Calculated properties

r2SCAN + SOC predicts that CsTlHgS2 (P2/c) has an Eg (r2SCAN+SOC) of 1.61 eV. r2SCAN+rVV10 shifted to the HSE06 gap gives Rb2LiDyCl6 (P21/c) (remark: 4f levels left out) an E_onset (direct absorption, α = 1/μm) of 6.70 eV, a calculated optical absorption onset relative to Eg of 0.14 eV, an E_onset (direct absorption, α = 10/μm) of 6.84 eV, an α_direct at λ = 589 nm of 0.00 per μm and a limiting efficiency of a 0.5-micrometre-thick solar cell based on the direct absorption spectrum of 0.0 %.